DFT results

crystal & symmetry & system & theory & surface formation energy [J/m^2] \\
\hline
(110)-oriented Sc4ZrRh surface & C2/m, no. 12 & 9.4 Å film & PBEsol & 1.62 \\